Computed values

Al3O3N (space group R-3m) / HSE06 / volume: 9 Å³ per atom